DFT results

La4ThBi5 in I4/m, No. 87 by r²SCAN+rVV10 → elongation of the crystal's equilibrium form 1, flatness of the equilibrium crystal shape 1.01, average surface energy γ_avg of the Wulff particle 0.677 J/m^2, formation energy at a particle size of 5 nm -0.990 eV/atom, ECS sphericity 0.81